a-InGaZnO4 (cooling rate 270 K/ps), O atom (bonded to 2 In and 1 Ga; 3.69 Å from the defect) at interstitial H (charge -1; as a hydroxyl; nearest metals Zn at 2.4 Å, Ga at 2.4 Å, Ga at 2.8 Å, Ga at 3.4 Å and Ga at 3.6 Å)
functional: DFT-r2SCAN
remark: such values missed their lab check; a learned potential made the glass; metals trap two of the electrons, and in HSE06 such forms are almost never as stable as charge +1; includes a lasting rearrangement of the glass; the sign means little, as η is near 1
quadrupole coupling C_Q of ¹⁷O: -4.61 MHz
field-gradient asymmetry η: 0.94